We ran optB88-vdW//rev-vdW-DF2 on the reaction RuO(chd)* → Ru(chd)* + O* on Ru(0001) (chd: 1,3-cyclohexadiene) (remark: the same calculation in rev-vdW-DF2 missed its lab check; the barrier may be far too high, as the path may not begin at the reactant's lowest pose) and found that its reaction barrier measured from the adsorbed reactant is 0.39 eV.
When SiH₃N(CH₃)₂* → SiH₂N(CH₃)₂* + H* on Mo(321) is calculated with rev-vdW-DF2 (remark: this method missed its lab check; it probably has a faster way to split), the reaction barrier measured from the adsorbed reactant is 0.04 eV and the transition-state energy relative to the gas-phase reactant is -2.94 eV.